Simulation summary

1. MnGeO<sub>3</sub> ilmenite, at 15 gigapascals: DFT-PBEsol net magnetization 0.0 μB/atom
2. V<sub>6</sub>Ag<sub>6</sub>Zn (R-3m): DFT-PBE net magnetization 0.0 μB/atom